Compound & Space group & Method & Remark & Magnetic moment [μB per atom] \\
\hline
Gd2Ni2Sn & Immm & r2SCAN+rVV10 & - & 2.9 \\
Li3TaO4 & P2/c & r2SCAN+rVV10 & - & 0.0 \\
jagüéite (Cu2Pd3Se4) & - & r²SCAN & - & 0.0 \\
cubic CdS & F-43m & optB86b-vdW & - & 0.0 \\
FeSn2 & Fddd & r²SCAN & - & 0.8 \\
Ti3MoIr & Cmcm & PBEsol & - & 0.0 \\
Y5Ru2O12 & C2/m & r²SCAN & - & 0.0 \\
Rh2TaGa & Fm-3m & r²SCAN & the magnetic order is undecided & 0.1 \\